Ca3SeC3 in P-6m2, (0001) plane strained biaxially by +2%, remaining dimensions unchanged
functional: DFT (PBEsol)
energy relative to the unstrained structure: 7.425 meV atom⁻¹
mean in-plane normal stress in the tension-positive convention: 3.254 GPa

Ag2AuAsSe4 in I-4
functional: DFT (r2SCAN)
electronic density of states near the Fermi level (within about 0.2 eV): 0.074 states/eV per atom